First-principles data

Task: estimate the HSE06 hybrid DFT result for a (100)-oriented HfCu4Zn4 surface [I4/mmm] (4.2 Å thick film) (remark: doubtful: it includes the strain energy of another functional's geometry).
Answer: surface energy per unit area 1.42 J m⁻²

Task: estimate the HSE06 hybrid DFT result for a (110)-oriented Hf3Se surface [Cmcm] (10.1 Å thick film).
Answer: work function Φ 3.60 eV

Task: estimate the r²SCAN+rVV10 result for a neutral missing Ir atom (v_{Ir}) in NbIrNi4 [F-43m] (24-site supercell, all Δμ = 0 relative to the elemental phases).
Answer: defect formation energy 2.90 eV

Task: estimate the HSE06 hybrid DFT result for a neutral native In interstitial (In_{i}) in Sr6AgIn [C2/m] (cell size N_atoms = 32).
Answer: DOS within ~0.4 eV of E_F 0.756 states/eV per atom

Q: What does rVV10 give for a neutral missing Pt atom (v_{Pt}) (site 1 of 3) in SnPt3SSe7 [P3m1] (cell size N_atoms = 36)?
A: The DOS within ~0.4 eV of E_F is 0.304 states/eV per atom.

Q: What does HSE06 hybrid DFT give for a H-on-O substitution (H_{O}) (site 2 of 5) in Li4MoO5 [P-1] (1 out of 20)?
A: The substitution energy is 3.56 eV.

Task: estimate the PBEsol+SOC result for a (110)-oriented Co4Ni3 surface [Immm] (4.0 Å thick film).
Answer: surface energy per unit area 2.35 J m⁻²

Q: What does MS0 give for Ir substituting for Co in Co2ZrSi2 [I4/mmm] (10% Ir)?
A: The DOS within ~0.4 eV of E_F is 0.402 states/eV per atom.

Q: What does r2SCAN meta-GGA give for a Pb-on-P substitution (Pb_{P}) (site 1 of 5) in BeP2 [C2/c] (1 out of 16)?
A: The lattice constant a is 10.10 angstrom, the lattice constant b is 10.15 angstrom, the lattice constant c is 8.104 angstrom, the mean dopant–neighbour distance over the 4 closest atoms is 2.509 angstrom and the relative change in volume per atom is 4.106 %.

Q: What does r²SCAN+rVV10 give for a (001)-oriented Ca2AsH surface [P4/nmm] (8.1 Å thick film)?
A: The surface energy per unit area is 0.71 J m⁻².

Task: estimate the r2SCAN meta-GGA result for La5TaNbO12 [C2].
Answer: volume 15.6 Å3/atom

Q: What does DFT (PBEsol) give for a neutral Ir antisite on the Mn site (Ir_{Mn}) in IrMnO4 [I41md] (24-site supercell, all Δμ = 0 relative to the elemental phases)?
A: The defect formation energy is 2.87 eV.

Q: What does r2SCAN meta-GGA give for a neutral missing Mn atom (v_{Mn}) in Nb2CrMn [P4/mmm] (cell size N_atoms = 32)?
A: The mean radial displacement of the defect's first coordination shell (positive outward) is -0.046 angstrom and the maximum host-atom displacement is 0.046 angstrom.

Q: What does OFR2 give for TaMoS3Se [R3m]?
A: The DOS within ~0.4 eV of E_F is 0.370 states/eV per atom.

Q: What does DFT (PBEsol) give for a (001)-oriented Sc3Zr2Co2 surface [C2/m] (22.3 Å thick film)?
A: The surface energy per unit area is 1.56 J m⁻².

Task: estimate the TM result for a (11-20)-oriented ordered Mg0.5Hg0.5Te surface [P3m1] (9.2 Å thick film).
Answer: conduction band minimum below the vacuum level 3.80 eV

Q: What does DFT-LDA give for a (0001)-oriented Sc4IrNi2 surface [R-3m] (7.2 Å thick film)?
A: The work function Φ is 2.81 eV.

Task: estimate the DFT-LDA result for ZrPtNi4 [F-43m].
Answer: DOS within ~0.4 eV of E_F 1.097 states/eV per atom

Task: estimate the DFT (PBEsol) result for the (010) surface of HgZn2Se3 [Cc] (12.3 Å film).
Answer: IP 5.52 eV

Q: What does MS-PBEl give for a Cd-on-Zn substitution (Cd_{Zn}) (site 5 of 7) in MgHfZn11 [P-1] (1 out of 22)?
A: The DOS within ~0.4 eV of E_F is 0.231 states/eV per atom.

Task: estimate the DFT (PBEsol) result for a (11-20)-oriented RbNaTlBi surface [R3m] (5.3 Å thick film).
Answer: conduction band minimum below the vacuum level 1.82 eV

Task: estimate the HISS result for a (100)-oriented Au2In2Bi surface [Cmc21] (8.6 Å thick film).
Answer: DOS within ~0.2 eV of E_F 0.266 states/eV per atom

Q: What does DFT (PBEsol) give for Ca4Bi2AsPO12 [Cm]?
A: The volume is 14.3 Å3/atom.

Task: estimate the r²SCAN+D3(BJ) result for a Rb-on-Ba substitution (Rb_{Ba}) (site 1 of 2) in 9R-BaRuO3 (16.7% Rb-doped).
Answer: DOS within ~0.4 eV of E_F 0.551 states/eV per atom

Q: What does HSE06+D3(BJ) give for a freestanding sheet of Sn4PtS10 [C2/m] (1 layer thick)?
A: The IP is 7.10 eV.

Q: What does PBEsol+DMFT give for a neutral missing Co atom (v_{Co}) (site 1 of 4) in Mg3HfCo8 [P3m1] (cell size N_atoms = 36)?
A: The highest long-lived on-site d-electron moment in the paramagnetic (PM) phase is 0.555 μB and the largest unscreened (instantaneous) d-shell local moment is 1.496 μB.

Task: estimate the TM result for a (010)-oriented Ag2Al surface [P21/m] (8.9 Å thick film).
Answer: work function Φ 4.23 eV

Q: What does DFT (PBEsol) give for the (10-10) surface of CrFe3Sb4 [P-3m1] (3.4 Å film)?
A: The work function Φ is 4.65 eV.

Q: What does DFT-LDA give for B substituting for N (next to 5 Sc and 1 Ti) in Sc2TiN3 [I4/mmm] (1 in 15)?
A: The DOS within ~0.4 eV of E_F is 0.191 states/eV per atom.

Q: What does HSE06 hybrid DFT give for a (110)-oriented AuCu2Zn surface [Pmm2] (10.8 Å thick film) (remark: doubtful: it includes the strain energy of another functional's geometry)?
A: The surface energy per unit area is 1.02 J m⁻².

Q: What does r²SCAN+SOC give for a (001)-oriented BaIrIn2 surface [Cmcm] (16.1 Å thick film)?
A: The work function Φ is 3.62 eV.

Task: estimate the PBEsol+D3(BJ) result for SrGa2S4 [I422].
Answer: volume 22.1 Å3/atom